Relaxed structures from a DFT study of interstitial H near the interface of orthorhombic Hf0.5Zr0.5O2(100) on amorphous Al2O3

They can include metastable forms and reference structures, such as a clean host or a free molecule. Learned potentials proposed many of the starting structures, and made any amorphous part.

A periodic cell (Al54HHf25O181Zr25, net moment 1 μB), relaxed in r2SCAN:
286
Lattice="11.3069 0 0 0.0483 11.343 0 0 0 24.4208" pbc="T T T"
O 7.121 3.964 0.033
O 6.206 1.597 0.08
O 3.625 8.186 0.108
O 7.522 8.706 0.12
O 4.497 10.778 0.092
O 1.395 3.412 0.163
O 4.702 4.485 0.217
O 8.629 6.126 0.158
O 10.086 10.087 0.375
O 8.999 2.181 0.5
O 11.137 6.459 0.514
O 1.825 10.989 0.518
Zr 6.435 11.099 0.939
Zr 1.921 1.653 1.135
Zr 8.874 4.256 1.146
Zr 4.15 6.391 1.051
Zr 11.108 8.331 1.231
Hf 1.082 5.073 1.414
Hf 9.884 0.621 1.542
Hf 5.551 3.045 1.452
Hf 7.556 7.218 1.505
Hf 3.264 9.735 1.458
O 3.799 1.825 1.794
O 8.182 10.949 1.962
O 10.661 4.042 2.067
O 1.562 8.595 2.06
O 5.941 6.163 2.223
O 9.452 7.922 2.417
O 0.424 1.137 2.491
O 2.805 5.639 2.522
O 5.105 10.211 2.464
O 7.321 3.411 2.552
O 6.078 1.217 2.691
O 3.881 7.998 2.726
O 1.641 3.396 2.779
O 8.38 5.674 2.797
O 10.595 10.263 2.843
O 0.384 6.405 3.101
O 7.109 8.538 3.111
O 2.658 10.942 3.115
O 9.405 1.759 3.215
O 4.887 3.936 3.213
Zr 4.366 0.642 3.718
Zr 8.821 9.661 3.707
Zr 11.156 2.896 3.782
Zr 2.127 7.43 3.785
Zr 6.603 5.129 3.866
Hf 7.568 1.845 4.069
Hf 3.082 4.083 4.107
Hf 9.892 6.371 4.077
Hf 5.34 8.655 4.087
Hf 0.815 10.904 4.086
O 3.185 2.021 4.619
O 0.958 8.865 4.641
O 7.721 11.115 4.613
O 10.009 4.341 4.657
O 5.451 6.611 4.694
O 0.16 1.282 5.126
O 2.424 5.821 5.125
O 9.226 8.099 5.097
O 4.697 10.39 5.114
O 6.949 3.531 5.183
O 5.813 1.305 5.363
O 1.322 3.554 5.407
O 8.102 5.838 5.396
O 3.565 8.124 5.373
O 10.372 10.377 5.41
O 8.854 2.023 5.822
O 4.359 4.285 5.84
O 11.138 6.565 5.816
O 6.635 8.845 5.812
O 2.091 11.084 5.826
Zr 1.972 1.793 6.412
Zr 8.755 4.082 6.423
Zr 4.233 6.353 6.4
Zr 11.019 8.637 6.394
Zr 6.529 10.906 6.387
Hf 10.006 0.622 6.711
Hf 5.506 2.865 6.75
Hf 0.972 5.142 6.727
Hf 7.776 7.425 6.729
Hf 3.253 9.701 6.721
O 3.805 1.703 7.298
O 10.595 3.979 7.297
O 6.087 6.279 7.267
O 1.548 8.558 7.281
O 8.352 10.819 7.287
O 0.476 1.115 7.736
O 2.739 5.657 7.716
O 7.27 3.405 7.762
O 9.542 7.95 7.783
O 5.057 10.184 7.775
O 6.177 1.131 8.027
O 8.457 5.674 8.016
O 3.894 7.944 7.984
O 10.696 10.206 8.005
O 1.631 3.388 8.058
O 9.417 1.762 8.479
O 4.909 3.978 8.494
O 0.379 6.273 8.469
O 7.177 8.535 8.486
O 2.696 10.784 8.489
Zr 6.629 5.157 9.035
Zr 2.118 7.37 9.015
Zr 4.417 0.557 9.069
Zr 11.129 2.86 9.059
Zr 8.898 9.734 9.065
Hf 5.345 8.579 9.3
Hf 0.851 10.825 9.298
Hf 7.625 1.822 9.412
Hf 3.114 3.987 9.381
Hf 9.889 6.4 9.37
O 5.376 6.545 9.834
O 3.193 1.952 9.943
O 0.927 8.797 9.905
O 10.09 4.37 10.002
O 7.721 11.127 9.967
O 0.213 1.192 10.303
O 7.059 3.572 10.336
O 2.449 5.717 10.257
O 9.284 8.134 10.469
O 4.717 10.278 10.497
O 8.086 5.875 10.591
O 10.338 10.446 10.638
O 5.719 1.393 10.718
O 1.319 3.474 10.737
O 3.518 8.046 10.67
O 6.714 8.807 11.076
O 8.912 2.007 11.162
O 4.382 4.248 11.234
O 11.11 6.612 11.203
O 2.1 10.895 11.203
Zr 1.885 1.542 11.549
H 6.086 8.226 11.623
Zr 8.646 4.112 11.655
Zr 4.089 6.272 11.651
Zr 11.104 8.775 11.661
Zr 6.485 10.924 11.721
Hf 0.801 5.046 11.895
Hf 8.054 7.349 12.053
Hf 3.421 9.547 12.123
Hf 10.008 0.593 12.194
Hf 5.331 2.732 12.247
O 5.942 6.931 12.339
O 10.465 4.112 12.667
O 2.344 5.929 12.744
O 8.474 10.666 12.734
O 3.419 1.986 12.784
O 1.539 8.539 12.803
O 0.387 1.629 12.957
O 7.107 3.4 12.979
O 11.143 10.357 13.134
O 8.363 5.687 13.154
O 9.743 8.077 13.179
O 6.068 0.958 13.252
O 5.231 9.742 13.252
O 3.839 7.669 13.463
O 9.417 1.985 13.922
O 1.368 3.879 13.918
Al 5.654 7.813 13.942
O 7.439 8.235 13.873
O 2.895 10.46 13.912
Al 10.971 2.971 13.963
O 4.413 3.831 14.133
Al 2.12 7.162 14.069
Al 8.69 9.522 14.116
Al 2.896 2.923 14.199
Al 1.229 9.934 14.21
Al 7.914 2.748 14.387
O 0.332 6.372 14.505
Al 7.708 5.759 14.802
O 5.953 6.085 14.783
Al 10.229 7.379 14.807
Al 6.407 0.34 14.859
Al 4.238 9.948 15.023
Al 4.489 5.193 15.206
O 1.588 8.438 15.303
O 7.785 10.561 15.289
Al 0.977 4.953 15.423
O 2.769 5.823 15.375
O 10.047 9.079 15.44
O 6.997 1.826 15.518
O 8.095 4.152 15.459
O 5.283 8.514 15.537
O 2.359 2.149 15.586
O 10.812 3.863 15.607
O 0.794 11.001 15.648
O 8.955 6.615 15.774
O 5.076 11.328 15.826
Al 1.668 0.932 16.521
O 3.253 9.94 16.538
Al 11.038 9.996 16.611
Al 9.386 3.988 16.687
O 4.466 4.897 16.956
Al 6.132 8.152 17.04
Al 2.224 8.648 16.964
Al 8.225 10.309 16.983
Al 7.331 1.993 17.213
O 1.179 5.227 17.241
O 9.081 2.331 17.301
O 6.67 6.455 17.426
O 7.87 8.636 17.361
Al 2.937 5.666 17.478
O 9.826 10.917 17.465
Al 4.348 11.009 17.506
Al 8.575 6.892 17.702
O 7.305 0.3 17.767
O 0.474 1.407 17.76
O 3.105 7.388 17.778
O 0.736 9.189 17.829
O 2.796 0.646 17.865
O 6.448 3.216 17.949
Al 5.953 4.862 17.919
O 5.357 9.435 17.945
O 9.001 5.083 18.014
Al 10.119 1.21 18.228
O 10.35 7.162 18.266
Al 0.232 5.86 18.611
O 5.064 0.304 19.021
Al 1.649 1.101 19.182
O 3.121 5.356 19.302
Al 0.056 8.349 19.316
Al 6.898 0.113 19.479
O 1.229 7.011 19.5
Al 5.004 9.242 19.628
O 1.676 2.857 19.749
O 5.861 4.962 19.681
O 7.992 6.825 19.722
O 10.194 2.121 19.787
O 10.861 4.746 19.795
Al 3.07 7.252 19.765
O 3.225 9.217 19.845
O 5.002 7.498 19.868
O 8.77 0.179 20.033
Al 9.049 5.142 19.972
O 0.53 11.2 19.98
O 9.836 8.915 20.14
Al 3.055 3.893 20.245
O 4.449 2.844 20.318
O 8.121 3.707 20.321
Al 6.316 6.478 20.348
O 6.806 1.636 20.378
Al 0.085 3.208 20.422
O 6.429 10.023 20.367
O 2.761 0.561 20.521
Al 4.442 1.093 20.455
Al 6.272 3.387 20.45
Al 8.596 1.98 20.646
Al 10.249 10.606 20.664
Al 2.058 10.255 20.752
O 0.832 8.952 20.979
Al 8.915 7.711 21.151
O 9.319 6.002 21.576
O 3.048 7.18 21.804
O 2.519 4.304 21.937
O 5.007 0.309 21.972
O 7.751 8.72 22.049
O 0.216 2.761 22.127
O 6.427 6.271 22.082
Al 6.329 10.312 22.114
O 6.214 3.535 22.268
O 8.734 2.072 22.413
O 0.473 6.359 22.441
Al 0.283 8.118 22.414
O 2.788 10.108 22.421
O 10.302 10.583 22.414
Al 2.135 5.91 22.643
O 5.302 8.906 22.557
Al 3.598 8.563 22.803
Al 1.795 2.988 22.916
O 9.878 7.999 22.903
Al 3.647 0.149 23.114
Al 6.596 7.794 23.119
Al 10.066 6.008 23.298
O 2.74 1.612 23.389
Al 7.267 2.503 23.367
Al 10.186 2.472 23.428
Al 6.054 4.99 23.399
Al 8.857 9.595 23.409
O 7.447 10.887 23.384
O 10.044 4.231 23.774
O 0.827 8.944 23.833
Al 0.261 10.686 23.818
O 11.158 1.103 24.231
O 5.926 6.693 24.335
O 2.424 5.843 24.373

A periodic cell (Al54HHf25O181Zr25, net moment 1 μB), relaxed in r2SCAN:
286
Lattice="11.3069 0 0 0.0483 11.343 0 0 0 24.4208" pbc="T T T"
O 7.117 3.959 0.022
O 6.201 1.594 0.07
O 8.625 6.12 0.149
O 3.62 8.18 0.099
O 7.521 8.7 0.112
O 4.491 10.775 0.082
O 1.389 3.406 0.153
O 4.698 4.481 0.207
O 10.083 10.082 0.369
O 8.998 2.177 0.497
O 11.133 6.452 0.507
O 1.819 10.984 0.509
Zr 6.431 11.095 0.929
Zr 4.145 6.386 1.041
Zr 1.915 1.646 1.125
Zr 8.869 4.251 1.136
Zr 11.104 8.325 1.221
Hf 5.545 3.04 1.442
Hf 1.078 5.067 1.405
Hf 3.259 9.73 1.446
Hf 9.879 0.616 1.534
Hf 7.552 7.212 1.495
O 3.793 1.821 1.783
O 8.176 10.944 1.954
O 10.656 4.039 2.06
O 1.556 8.591 2.053
O 5.935 6.16 2.216
O 9.448 7.916 2.409
O 5.1 10.204 2.449
O 0.418 1.133 2.483
O 7.315 3.406 2.543
O 2.8 5.634 2.514
O 6.072 1.212 2.682
O 3.874 7.992 2.715
O 1.636 3.391 2.77
O 8.375 5.668 2.788
O 10.587 10.259 2.839
O 0.379 6.399 3.094
O 7.104 8.534 3.099
O 2.65 10.94 3.102
O 9.399 1.755 3.208
O 4.881 3.932 3.203
Zr 4.357 0.639 3.705
Zr 8.815 9.655 3.697
Zr 11.149 2.893 3.772
Zr 2.12 7.426 3.775
Zr 6.598 5.124 3.856
Hf 7.562 1.841 4.059
Hf 3.076 4.08 4.097
Hf 9.887 6.365 4.069
Hf 5.335 8.648 4.071
Hf 0.808 10.9 4.077
O 3.178 2.018 4.608
O 10.002 4.335 4.65
O 0.953 8.862 4.634
O 7.718 11.111 4.604
O 5.445 6.605 4.686
O 0.151 1.279 5.117
O 2.417 5.817 5.119
O 9.222 8.093 5.088
O 4.691 10.383 5.088
O 6.942 3.526 5.174
O 5.805 1.299 5.354
O 1.315 3.55 5.399
O 8.095 5.832 5.388
O 3.559 8.117 5.358
O 10.365 10.372 5.409
O 8.844 2.018 5.818
O 4.354 4.283 5.83
O 11.131 6.56 5.81
O 6.633 8.84 5.798
O 2.087 11.086 5.811
Zr 1.958 1.792 6.399
Zr 8.75 4.078 6.416
Zr 4.227 6.349 6.39
Zr 11.011 8.633 6.391
Zr 6.52 10.898 6.37
Hf 9.993 0.618 6.707
Hf 5.503 2.865 6.737
Hf 0.967 5.138 6.723
Hf 7.779 7.42 6.718
Hf 3.244 9.696 6.697
O 3.794 1.704 7.283
O 10.588 3.969 7.291
O 6.08 6.287 7.264
O 1.538 8.564 7.275
O 8.332 10.82 7.291
O 0.466 1.11 7.722
O 2.736 5.649 7.712
O 5.04 10.181 7.729
O 7.264 3.399 7.752
O 9.54 7.946 7.777
O 6.154 1.129 8.022
O 8.452 5.671 8.007
O 3.883 7.939 7.961
O 10.671 10.208 8.009
O 1.625 3.383 8.053
O 9.408 1.742 8.484
O 4.904 3.97 8.485
O 0.377 6.268 8.461
O 7.188 8.534 8.473
O 2.692 10.792 8.47
Zr 4.394 0.564 9.036
Zr 6.626 5.148 9.029
Zr 2.115 7.374 9.012
Zr 11.126 2.853 9.057
Zr 8.884 9.739 9.073
Hf 5.349 8.557 9.261
Hf 0.843 10.824 9.289
Hf 7.61 1.808 9.415
Hf 3.107 3.995 9.375
Hf 9.888 6.397 9.365
O 5.374 6.533 9.827
O 3.198 1.951 9.932
O 0.913 8.794 9.888
O 10.086 4.361 9.993
O 7.683 11.116 9.975
O 0.217 1.193 10.291
O 7.051 3.566 10.329
O 2.443 5.724 10.252
O 4.779 10.252 10.381
O 9.287 8.134 10.455
O 8.086 5.871 10.584
O 3.529 8.062 10.649
O 10.323 10.448 10.635
O 5.721 1.377 10.706
O 1.328 3.467 10.732
O 6.713 8.793 11.074
O 8.893 1.992 11.162
O 4.379 4.252 11.223
O 11.108 6.608 11.196
O 2.087 10.88 11.159
Zr 1.891 1.518 11.547
Zr 4.085 6.29 11.646
H 6.085 8.197 11.602
Zr 8.639 4.109 11.652
Zr 11.114 8.776 11.66
Zr 6.408 10.913 11.746
Hf 0.804 5.042 11.888
Hf 8.057 7.348 12.046
Hf 3.464 9.598 12.101
Hf 9.987 0.587 12.209
Hf 5.314 2.737 12.236
O 5.947 6.912 12.335
O 10.463 4.106 12.651
O 2.343 5.932 12.736
O 3.407 2.02 12.781
O 1.532 8.547 12.806
O 8.454 10.673 12.751
O 0.386 1.629 12.947
O 7.091 3.411 12.97
O 8.371 5.683 13.144
O 11.146 10.366 13.127
O 9.747 8.082 13.169
O 6.105 0.974 13.263
O 5.28 9.693 13.252
O 3.844 7.668 13.455
O 9.406 1.993 13.913
O 1.361 3.888 13.909
Al 5.66 7.81 13.935
O 7.454 8.209 13.884
O 2.913 10.458 13.911
Al 10.967 2.974 13.953
O 4.42 3.837 14.128
Al 2.125 7.17 14.056
Al 8.684 9.519 14.119
Al 2.892 2.946 14.197
Al 1.242 9.929 14.197
Al 7.896 2.75 14.379
O 0.334 6.377 14.496
Al 7.712 5.768 14.791
O 5.958 6.087 14.78
Al 10.232 7.382 14.798
Al 6.419 0.344 14.869
Al 4.242 9.934 15.026
Al 4.494 5.198 15.201
O 1.594 8.438 15.3
O 7.785 10.555 15.299
O 8.087 4.156 15.446
Al 0.974 4.959 15.416
O 2.771 5.819 15.369
O 10.049 9.08 15.435
O 6.997 1.832 15.53
O 5.286 8.504 15.536
O 2.361 2.164 15.581
O 10.808 3.869 15.594
O 0.805 11.001 15.638
O 8.965 6.609 15.77
O 5.08 11.319 15.819
Al 1.68 0.934 16.507
O 3.257 9.933 16.54
Al 11.046 9.997 16.601
Al 9.381 3.998 16.671
O 4.471 4.896 16.95
Al 6.14 8.15 17.035
Al 2.226 8.643 16.961
Al 8.234 10.307 16.99
Al 7.336 1.995 17.221
O 1.178 5.224 17.234
O 9.086 2.339 17.287
O 6.674 6.454 17.422
O 7.878 8.634 17.362
Al 2.937 5.66 17.469
O 9.837 10.922 17.461
Al 4.354 11.005 17.501
O 0.487 1.413 17.746
Al 8.579 6.889 17.698
O 7.319 0.301 17.773
O 3.105 7.381 17.775
O 0.736 9.184 17.822
O 2.804 0.645 17.854
Al 5.956 4.862 17.914
O 5.364 9.432 17.941
O 6.451 3.215 17.961
O 8.996 5.08 18.008
Al 10.133 1.223 18.199
O 10.352 7.154 18.264
Al 0.233 5.852 18.608
O 5.068 0.301 19.013
Al 1.655 1.095 19.172
O 3.118 5.348 19.294
Al 0.057 8.343 19.31
Al 6.9 0.105 19.482
O 1.228 7.004 19.497
Al 5.001 9.235 19.621
O 1.673 2.848 19.745
O 5.861 4.962 19.675
O 7.992 6.822 19.717
O 10.189 2.102 19.774
O 10.859 4.734 19.786
Al 3.069 7.244 19.758
O 3.223 9.211 19.836
O 5 7.492 19.863
Al 9.047 5.135 19.964
O 0.533 11.196 19.971
O 8.753 0.162 20.059
O 9.837 8.91 20.134
Al 3.051 3.887 20.238
O 4.446 2.841 20.308
O 8.124 3.697 20.315
Al 6.316 6.477 20.343
Al 4.447 1.09 20.447
O 6.799 1.631 20.375
Al 0.078 3.194 20.411
Al 6.272 3.384 20.435
O 6.421 10.014 20.363
O 2.766 0.554 20.511
Al 8.592 1.967 20.643
Al 2.058 10.251 20.743
Al 10.249 10.602 20.657
O 0.832 8.947 20.972
Al 8.915 7.706 21.143
O 9.319 5.997 21.567
O 3.048 7.173 21.797
O 2.514 4.298 21.93
O 5.007 0.307 21.966
O 7.751 8.716 22.042
O 0.209 2.752 22.118
O 6.428 6.269 22.076
Al 6.327 10.307 22.108
O 6.209 3.534 22.256
O 8.728 2.067 22.409
O 0.471 6.354 22.433
Al 0.281 8.114 22.406
O 2.787 10.103 22.413
O 10.305 10.576 22.408
Al 2.132 5.905 22.635
O 5.301 8.902 22.553
Al 3.597 8.558 22.794
Al 1.788 2.982 22.906
O 9.876 7.993 22.897
Al 3.644 0.145 23.103
Al 6.595 7.79 23.112
Al 10.064 6.002 23.288
O 2.734 1.606 23.38
Al 7.256 2.5 23.353
Al 10.181 2.467 23.421
Al 6.051 4.987 23.389
Al 8.855 9.59 23.401
O 7.444 10.882 23.379
O 10.041 4.226 23.767
O 0.825 8.938 23.827
Al 0.258 10.681 23.811
O 11.154 1.098 24.225
O 5.922 6.689 24.328
O 2.42 5.837 24.365

A periodic cell (Al54HHf25O181Zr25, net moment 1 μB), relaxed in r2SCAN:
286
Lattice="11.3069 0 0 0.0483 11.343 0 0 0 24.4208" pbc="T T T"
O 7.117 3.964 0.028
O 6.202 1.597 0.077
O 3.621 8.185 0.104
O 7.515 8.706 0.115
O 4.494 10.776 0.088
O 1.39 3.412 0.159
O 4.697 4.484 0.215
O 8.625 6.125 0.153
O 10.083 10.085 0.372
O 8.997 2.18 0.496
O 11.133 6.457 0.509
O 1.824 10.988 0.513
Zr 6.433 11.098 0.936
Zr 4.146 6.39 1.048
Zr 1.92 1.652 1.131
Zr 8.872 4.255 1.142
Zr 11.108 8.329 1.228
Hf 5.549 3.044 1.449
Hf 1.08 5.073 1.411
Hf 9.884 0.62 1.539
Hf 7.554 7.218 1.5
Hf 3.263 9.734 1.456
O 3.797 1.824 1.791
O 8.18 10.949 1.957
O 10.659 4.042 2.064
O 1.562 8.595 2.056
O 5.94 6.161 2.219
O 9.45 7.921 2.41
O 0.424 1.136 2.486
O 7.32 3.41 2.547
O 2.804 5.637 2.517
O 5.104 10.211 2.462
O 6.077 1.216 2.688
O 3.88 7.997 2.723
O 1.641 3.395 2.777
O 8.379 5.673 2.792
O 10.593 10.264 2.841
O 0.384 6.406 3.093
O 7.108 8.539 3.104
O 2.659 10.941 3.112
O 9.406 1.76 3.21
O 4.887 3.935 3.21
Zr 4.367 0.64 3.717
Zr 8.82 9.66 3.703
Zr 11.157 2.894 3.779
Zr 2.129 7.428 3.782
Zr 6.602 5.128 3.863
Hf 7.569 1.845 4.064
Hf 3.083 4.082 4.106
Hf 9.893 6.369 4.071
Hf 5.341 8.655 4.085
Hf 0.817 10.901 4.085
O 3.188 2.018 4.618
O 0.959 8.862 4.635
O 7.724 11.117 4.609
O 10.016 4.341 4.657
O 5.454 6.613 4.691
O 0.163 1.279 5.122
O 2.425 5.82 5.118
O 9.23 8.097 5.089
O 4.701 10.39 5.116
O 6.952 3.529 5.178
O 5.813 1.304 5.359
O 1.325 3.548 5.407
O 8.104 5.835 5.388
O 3.568 8.124 5.373
O 10.376 10.375 5.409
O 8.858 2.024 5.818
O 4.363 4.287 5.836
O 11.143 6.565 5.809
O 6.641 8.847 5.801
O 2.098 11.078 5.826
Zr 1.978 1.785 6.411
Zr 8.757 4.082 6.419
Zr 4.236 6.357 6.402
Zr 11.025 8.636 6.39
Zr 6.531 10.907 6.386
Hf 10.007 0.621 6.706
Hf 5.51 2.865 6.747
Hf 0.974 5.14 6.721
Hf 7.782 7.427 6.717
Hf 3.268 9.698 6.731
O 3.808 1.71 7.305
O 10.594 3.984 7.304
O 6.092 6.276 7.261
O 1.556 8.559 7.278
O 8.355 10.815 7.279
O 0.475 1.113 7.73
O 2.739 5.659 7.702
O 7.27 3.411 7.758
O 9.549 7.947 7.769
O 5.07 10.185 7.786
O 6.189 1.134 8.017
O 8.466 5.672 8.007
O 3.912 7.946 7.995
O 10.693 10.204 8.005
O 1.629 3.382 8.056
O 9.417 1.769 8.474
O 4.91 3.98 8.492
O 0.388 6.275 8.461
O 7.188 8.529 8.462
O 2.699 10.787 8.487
Zr 6.629 5.171 9.025
Zr 2.133 7.371 8.999
Zr 4.435 0.543 9.07
Zr 11.127 2.856 9.057
Zr 8.894 9.736 9.06
Hf 0.854 10.82 9.291
Hf 7.624 1.832 9.413
Hf 3.118 3.953 9.373
Hf 9.899 6.403 9.355
Hf 5.386 8.572 9.352
O 5.369 6.533 9.851
O 0.937 8.792 9.898
O 3.197 1.935 9.953
O 10.115 4.383 10.033
O 7.753 11.15 9.953
O 2.448 5.694 10.237
O 0.212 1.187 10.294
O 7.051 3.59 10.332
O 9.325 8.144 10.442
O 4.67 10.263 10.518
O 8.085 5.91 10.572
O 10.344 10.446 10.632
O 5.736 1.375 10.705
O 1.31 3.457 10.734
O 3.498 8.013 10.683
O 6.735 8.79 11.047
O 8.911 2.024 11.162
O 4.357 4.215 11.239
O 11.1 6.614 11.202
O 2.079 10.877 11.212
Zr 1.879 1.525 11.55
Zr 8.611 4.144 11.649
Zr 3.975 6.209 11.648
H 5.94 7.712 11.677
Zr 11.122 8.781 11.652
Zr 6.489 10.838 11.686
Hf 0.721 5.007 11.882
Hf 8.077 7.424 12.011
Hf 3.405 9.523 12.121
Hf 9.998 0.594 12.18
Hf 5.323 2.682 12.243
O 5.92 6.922 12.315
O 10.411 4.107 12.704
O 2.257 5.915 12.73
O 8.476 10.653 12.718
O 3.409 1.966 12.796
O 1.536 8.527 12.809
O 0.371 1.631 12.946
O 7.093 3.381 12.972
O 8.315 5.719 13.115
O 11.143 10.358 13.129
O 6.053 0.909 13.227
O 9.743 8.087 13.17
O 5.198 9.696 13.27
O 3.827 7.594 13.45
O 9.408 1.954 13.938
O 1.339 3.867 13.919
Al 5.635 7.843 13.946
O 7.425 8.243 13.852
O 2.883 10.456 13.909
Al 10.951 2.952 13.977
O 4.386 3.844 14.118
Al 2.089 7.147 14.073
Al 8.681 9.529 14.113
Al 2.877 2.925 14.195
Al 1.219 9.936 14.212
Al 7.912 2.741 14.379
O 0.307 6.371 14.523
O 5.936 6.097 14.738
Al 6.392 0.336 14.846
Al 7.692 5.767 14.772
Al 10.21 7.384 14.805
Al 4.218 9.955 15.028
Al 4.471 5.208 15.187
O 1.579 8.438 15.302
O 7.77 10.56 15.282
O 8.086 4.158 15.433
Al 0.954 4.944 15.425
O 2.744 5.817 15.364
O 10.032 9.083 15.436
O 6.975 1.827 15.502
O 5.253 8.508 15.547
O 2.346 2.152 15.586
O 10.796 3.852 15.616
O 0.782 11.003 15.647
O 8.929 6.621 15.759
O 5.065 11.328 15.824
Al 1.655 0.934 16.521
O 3.234 9.949 16.542
Al 11.023 10 16.609
Al 9.362 3.988 16.681
O 4.455 4.912 16.939
Al 6.113 8.153 17.044
Al 2.21 8.652 16.963
Al 8.208 10.31 16.978
Al 7.307 1.989 17.199
O 1.166 5.222 17.24
O 9.057 2.33 17.294
O 6.653 6.457 17.415
O 7.852 8.637 17.357
Al 2.923 5.667 17.471
O 9.809 10.919 17.459
Al 4.335 11.015 17.508
Al 8.558 6.892 17.691
O 7.286 0.299 17.76
O 0.458 1.405 17.758
O 3.091 7.389 17.772
O 0.72 9.191 17.825
O 2.784 0.653 17.866
O 6.428 3.219 17.928
Al 5.937 4.864 17.909
O 5.342 9.441 17.946
O 8.98 5.085 18.005
Al 10.1 1.213 18.222
O 10.335 7.161 18.257
Al 0.218 5.86 18.605
O 5.051 0.309 19.02
Al 1.634 1.103 19.181
O 3.111 5.356 19.295
Al 0.042 8.349 19.311
Al 6.885 0.117 19.474
O 1.215 7.01 19.493
Al 4.992 9.243 19.629
O 1.663 2.86 19.744
O 5.849 4.961 19.672
O 7.979 6.825 19.716
O 10.181 2.126 19.78
O 10.845 4.747 19.787
Al 3.057 7.252 19.759
O 3.213 9.217 19.841
O 4.991 7.498 19.86
O 8.759 0.183 20.024
Al 9.034 5.144 19.965
O 0.518 11.201 19.979
O 9.823 8.916 20.134
Al 3.042 3.894 20.24
O 4.437 2.846 20.316
O 8.107 3.71 20.316
Al 6.303 6.477 20.343
O 6.795 1.639 20.373
Al 0.072 3.211 20.417
O 6.419 10.025 20.363
O 2.748 0.563 20.52
Al 4.428 1.095 20.454
Al 6.259 3.389 20.45
Al 8.585 1.984 20.641
Al 2.046 10.256 20.75
Al 10.237 10.607 20.659
O 0.82 8.951 20.973
Al 8.904 7.711 21.146
O 9.309 6.003 21.569
O 3.038 7.18 21.799
O 2.509 4.304 21.933
O 4.997 0.31 21.969
O 7.742 8.719 22.044
O 0.208 2.761 22.122
O 6.415 6.271 22.077
Al 6.319 10.313 22.111
O 6.205 3.535 22.267
O 8.725 2.073 22.408
O 0.465 6.357 22.435
Al 0.275 8.116 22.408
O 2.779 10.108 22.417
O 10.291 10.582 22.409
O 5.293 8.905 22.55
Al 2.127 5.91 22.64
Al 3.589 8.562 22.799
Al 1.787 2.987 22.911
O 9.87 7.998 22.897
Al 3.638 0.147 23.113
Al 6.587 7.794 23.114
Al 10.058 6.006 23.292
O 2.734 1.612 23.385
Al 7.26 2.503 23.363
Al 10.179 2.47 23.423
Al 6.048 4.99 23.397
Al 8.85 9.595 23.405
O 7.44 10.887 23.379
O 10.038 4.229 23.768
O 0.822 8.942 23.826
Al 0.255 10.684 23.813
O 11.154 1.101 24.225
O 5.922 6.692 24.331
O 2.42 5.843 24.368
